Simulation summary

According to HSE06, Mo1 S8 Sn2 Zr1 in C2/m has a calculated band gap of 0.0 eV.

At the HSE06 level, Cd2Zn4S3Te3 in P3m1 shows a calculated band gap of 0.8 eV.

According to r2SCAN, Cd1 Cu1 Pd2 in Fm-3m has a calculated band gap of 0.0 eV.

At the HISS level, Fe1 Ni1 Zr4 in I422 shows a calculated band gap of 0.0 eV.

At the HSE06 level, Cu2 Nb1 Ta3 W2 in Pmm2 shows a calculated band gap of 0.0 eV.

According to r2SCAN, TaNbAs2O10 in Amm2 (on the lattice of TaNbV2O10) has a calculated band gap of 3.4 eV.

At the HISS level, Sr2Ge3Al5 in P-4m2 shows a calculated band gap of 0.0 eV.

At the LDA level, Al1 As2 Ga3 P2 in R3m shows a calculated band gap of 1.0 eV.

According to PBEsol+DMFT, C4 Si1 Ti2 V1 in P3m1 (uniaxial [11-20] strain of -1.5%) has a calculated band gap of 0.0 eV.

At the B3PW91 level, Al3 Ga1 P2 Sb2 in R3m shows a calculated band gap of 0.9 eV.

At the HSE06 level, Ni1 Pd1 Sr1 in Imma shows a calculated band gap of 0.0 eV.

According to B3PW91, Cd1 Cl2 in P4_2/mnm has a calculated band gap of 4.2 eV. Measurements on Cd1 Cl2 (phase not stated) find a band gap of 6.7 eV (35 K, approximate, onset of interband transition above exciton peak, reflectance).

At the HSE06 level, Au1 Bi1 Pb1 in F-43m shows a calculated band gap of 0.0 eV.

At the r2SCAN0 level, Cd4 S6 Se1 Zn3 in R3m (under 1 GPa) shows a calculated band gap of 2.7 eV.

At the r2SCAN level, As1 Ga4 P3 in P-43m shows a calculated band gap of 1.6 eV. As measured, GaP0.75As0.25 (alloy, F-43m) has a band gap of 2.12 eV (300 K, indirect, single-crystal epitaxial film, optical measurement).

At the rVV10 level, In1 S1 Sb1 Se2 in P3m1 (+1.5% shear, axes [11-20] and [1-100]) shows a calculated band gap of 0.3 eV.